DFT results

[optB88-vdW//rev-vdW-DF2] CC(O)CHCO(a) → OCCHCO(a) + C(a) on the rhodium (100) surface (remark: the same calculation in rev-vdW-DF2 missed its lab check): activation barrier from the adsorbed reactant = 0.84 eV
[rev-vdW-DF2] the reaction HCHO* → HCO* + H* on Mo(110) precovered with 1.1 PhMe per nm², 1.75 nm² cell (remark: this method missed its lab check on clean surfaces' barriers): activation barrier from the adsorbed reactant = 0.39 eV, reverse activation barrier from the separately adsorbed products = 0.87 eV
[optB88-vdW//rev-vdW-DF2] the reaction HCOOH* → HCO* + OH* on Ru(10-15) precovered with 8.9 CO per nm², 1.35 nm² cell (remark: the same calculation in rev-vdW-DF2 missed its lab check on clean surfaces' barriers; the layer rearranges into a higher form than its reference, and a lower one may exist; the barrier may be too high, as the path starts above the reactants' lowest state; the search may have missed a lower arrangement of the layer): activation barrier from the adsorbed reactant = 1.10 eV, reverse activation barrier from the separately adsorbed products = 1.24 eV
[r2SCAN+rVV10//rev-vdW-DF2] H2O2(ads) → OOH(ads) + H(ads) on Ir(111) at a Cl precoverage of 7.8 nm⁻², slab area 1.03 × 10⁻¹⁴ cm² per cell (remark: the same calculation in rev-vdW-DF2 missed its lab check on clean surfaces' barriers; the layer rearranges into a higher form than its reference, and a lower one may exist; the search may have missed a lower arrangement of the layer; a reactant or product has no intact minimum): activation barrier from the adsorbed reactant = 1.10 eV, energy of the transition state relative to the gas-phase reactant = 0.30 eV, energy of the transition state less that on the clean surface, both relative to the gas = 0.52 eV
[RPBE//rev-vdW-DF2] reaction Mo((CH3)3CN)2(N(CH3)2)2* → Mo((CH3)3CN)(N(CH3)2)2* + (CH3)3CN* on Mo/Si-terminated tetragonal MoSi2(110) (remark: the reactant is unbound in this method, so this means little): activation barrier from the adsorbed reactant = 0.56 eV